DFT results

FeP3O9 (Cc, #9) was studied in r2SCAN+U and HSE06, where its largest shear thickness coupling k2 equals 0.0 %, its largest clamped film e31f equals 0.04 C/m² and its largest harvesting figure equals 0.03 GPa. Within r2SCAN+rVV10 and r2SCAN, Cu6TaVTe8 (P-4m2, #115) is found to have a largest shear thickness coupling k2 of 0.6 %, a largest clamped film e31f of 0.12 C/m² and a largest harvesting figure of 0.16 GPa. Cd2OS (Cmc21) was studied in r²SCAN, where its largest shear thickness coupling k2 equals 28.7 %, its largest clamped film e31f equals 1.61 C/m² and its largest harvesting figure equals 19.2 GPa. CuZn3InS5 (P1, #1) was studied in r²SCAN, where its largest shear thickness coupling k2 equals 1.0 %, its largest clamped film e31f equals 0.25 C/m² and its largest harvesting figure equals 0.8 GPa. Within r²SCAN, ZnO (R3m) is found to have a largest shear thickness coupling k2 of 13.4 %, a largest clamped film e31f of 1.16 C/m² and a largest harvesting figure of 15.0 GPa. Within r²SCAN, HgZn3S4 (Pmn21, #31) is found to have a largest shear thickness coupling k2 of 1.6 %, a largest clamped film e31f of 0.33 C/m² and a largest harvesting figure of 1.1 GPa. Within r2SCAN+rVV10 and r2SCAN, zinc-blende CdSe (F-43m) is found to have a largest shear thickness coupling k2 of 2.4 %, a largest clamped film e31f of 0.24 C/m² and a largest harvesting figure of 0.7 GPa. Within r²SCAN, Al4SnO7 (Pmn21, #31) is found to have a largest shear thickness coupling k2 of 5.2 %, a largest clamped film e31f of 0.21 C/m² and a largest harvesting figure of 0.7 GPa. Within r²SCAN, AgGaGeS4 (I-4, #82) is found to have a largest shear thickness coupling k2 of 1.9 %, a largest clamped film e31f of 0.24 C/m² and a largest harvesting figure of 0.77 GPa. Within r²SCAN, Ga7AlAs8 (F-43m, #216) is found to have a largest shear thickness coupling k2 of 0.7 %, a largest clamped film e31f of 0.22 C/m² and a largest harvesting figure of 0.4 GPa. MnInO3 (P63cm, #185) was studied in r2SCAN+U and HSE06, where its largest shear thickness coupling k2 equals 0.7 %, its largest clamped film e31f equals 0.37 C/m² and its largest harvesting figure equals 0.92 GPa. Within r2SCAN and HSE06, AgCrTeO6 (Cc, #9) is found to have a largest shear thickness coupling k2 of 2.1 %, a largest clamped film e31f of 0.54 C/m² and a largest harvesting figure of 2.0 GPa. Within r²SCAN, half-Heusler ScPdBi is found to have a largest shear thickness coupling k2 of 0.2 %, a largest clamped film e31f of 0.17 C/m² and a largest harvesting figure of 0.13 GPa. Ga3AlN4 (Cm, #8) was studied in r²SCAN, where its largest shear thickness coupling k2 equals 2.6 %, its largest clamped film e31f equals 0.68 C/m² and its largest harvesting figure equals 5.0 GPa. Within r²SCAN, LaScO2S (P4mm) is found to have a largest shear thickness coupling k2 of 2.4 %, a largest clamped film e31f of 0.36 C/m² and a largest harvesting figure of 1.3 GPa. AuAsO4 (I-4, #82) was studied in r²SCAN, where its largest shear thickness coupling k2 equals 2.5 %, its largest clamped film e31f equals 0.35 C/m² and its largest harvesting figure equals 2.2 GPa. KHC4O4Cl2 (P1) was studied in r²SCAN, where its largest shear thickness coupling k2 equals 2.3 %, its largest clamped film e31f equals 0.18 C/m² and its largest harvesting figure equals 0.58 GPa. SrSnSi3O9 (P-6c2, #188) was studied in r²SCAN, where its largest shear thickness coupling k2 equals 0.3 %, its largest clamped film e31f equals 0.15 C/m² and its largest harvesting figure equals 0.37 GPa. Within r²SCAN, Cu3MgScSe4 (P-43m, #215) is found to have a largest shear thickness coupling k2 of 0.5 %, a largest clamped film e31f of 0.12 C/m² and a largest harvesting figure of 0.17 GPa. Ag2MgSnS4 (P-42m, #111) was studied in r²SCAN, where its largest shear thickness coupling k2 equals 4.6 %, its largest clamped film e31f equals 0.32 C/m² and its largest harvesting figure equals 1.4 GPa. BiWSbO6 (C2, #5) was studied in r²SCAN, where its largest shear thickness coupling k2 equals 63.0 %, its largest clamped film e31f equals 2.20 C/m² and its largest harvesting figure equals 11.0 GPa. Within r²SCAN, GeO2 (I-4m2, #119) is found to have a largest shear thickness coupling k2 of 4.9 %, a largest clamped film e31f of 0.22 C/m² and a largest harvesting figure of 1.2 GPa. K3AsS3 (P213, #198) was studied in r2SCAN+rVV10 and r2SCAN, where its largest shear thickness coupling k2 equals 0.0 %, its largest clamped film e31f equals 0.01 C/m² and its largest harvesting figure equals 0 GPa. Within r²SCAN, Ge3Sb4O12 (I-43d, #220) is found to have a largest shear thickness coupling k2 of 0.2 %, a largest clamped film e31f of 0.08 C/m² and a largest harvesting figure of 0.1 GPa.